Task: estimate the HSE06 hybrid DFT result for PbFCl-type barium fluoride iodide.
Answer: calculated band gap Eg 5.05 eV

Q: What does the RPA on formation and cohesion (on PBEsol's orbitals) give for lithium tin silicide (Li9Sn2Si) [Pm]?
A: The cohesive energy E_coh from ACFDT-RPA is 2.34 eV per atom.

Task: estimate the r2SCAN meta-GGA result for YbAs2O4Cl [P2_1/c].
Answer: mass density 6.01 g cm⁻³, formation energy with respect to competing phases -8 meV per atom, cohesion energy 4.51 eV per atom and DOS(EF) 0.24 per eV per atom

Q: What does r2SCAN meta-GGA give for NaOH [Pnma]?
A: The G-modulus is 15.4 GPa and the Young's modulus (Y) is 39.6 GPa.

Q: What does r2SCAN meta-GGA give for yttrium indium nitride (Y2In3N5) [Cmc2_1]?
A: The mass density is 5.96 g cm⁻³, the formation energy with respect to competing phases is 99 meV per atom and the cohesion energy is 4.68 eV per atom.

Q: What does r2SCAN meta-GGA give for MnAuTe4 [P2/m]?
A: The mass density is 7.30 g cm⁻³, the formation energy with respect to competing phases is 7 meV per atom, the cohesion energy is 2.86 eV per atom and the DOS(EF) is 0.29 per eV per atom.

Task: estimate the r2SCAN meta-GGA result for uranium rhodium gallium germanide (URh2GaGe) [P4/nmm].
Answer: maximum local moment m_max 2.41 Bohr magnetons, magnetization 0.00 T, Fermi-level spin polarization magnitude 5 % and ferromagnetic stabilization energy relative to the lowest competing magnetic order -86 meV per magnetic atom

Task: estimate the r²SCAN+U result for manganese(II) molybdate [F-43m].
Answer: net magnetic moment μ 0.00 Bohr magnetons per atom